{"compound": "orthorhombic Ag3BiSe4", "space_group": "Pmn21", "system": "v_Se× center (site 1 of 3), supercell size: 32 atoms, reference: pure elements", "method": "DFT-PBEsol", "remark": "doubtful: a reported test of magnetic order or of stability may not show what is said of it", "E_f [eV]": 0.04}
{"compound": "triclinic Cd3Hg2STe4", "space_group": "P1", "system": "Zn_Cd center (next to 4 Te), 1 out of 9", "method": "HSEsol", "computed maximum bandgap in the neighbourhood of the Fermi energy [eV]": 0.774, "computed E_LUMO − E_HOMO [eV]": 0.774}
{"compound": "In4Ga4P3As5", "space_group": "Pm", "method": "DFT-r2SCAN", "computed maximum bandgap in the neighbourhood of the Fermi energy [eV]": 0.689, "computed E_LUMO − E_HOMO [eV]": 0.689}
{"compound": "cubic Mg6SnO8", "space_group": "Fm-3m", "system": "S_O center (6-fold site), 6.25% S-doped", "method": "DFT-HSE06", "a [Å]": 8.705, "doped-site bond distance d_avg, averaged over the 6 nearest neighbours [Å]": 2.327, "relative variation of the volume per atom [%]": 6.205}
{"compound": "hexagonal K4MgCdSn2", "space_group": "P-6m2", "system": "Ba_K center (next to 4 K, 3 Mg and 4 Sn), 1 out of 16", "method": "DFT-PBEsol", "remark": "doubtful", "energy of substitution [eV]": -0.59}
{"compound": "monoclinic Sr2ZnGeN (010)", "space_group": "P21/m", "system": "3.8 Å slab", "method": "DFT-r2SCAN", "electron affinity χ [eV]": 1.70}
{"compound": "BaAl4O7", "space_group": "P63/m", "method": "DFT-HSE06", "Hill shear modulus [GPa]": 93.94, "polycrystalline Young's modulus (Hill) [GPa]": 237.2, "elastic constant C11 [GPa]": 295.1, "elastic constant C12 [GPa]": 127.5, "elastic constant C13 [GPa]": 78.20, "elastic constant C33 [GPa]": 341.6}
{"compound": "monoclinic Cu2HgGeSSe3 (010)", "space_group": "Cm", "system": "8.0 Å slab", "method": "DFT-r2SCAN", "specific surface energy [J/m2]": 0.45}